Calculated properties

At the DFT-r2SCAN level, orthorhombic Mo1 N4 Sc4 [Cmcm] shows a volume of 12 A^3/atom.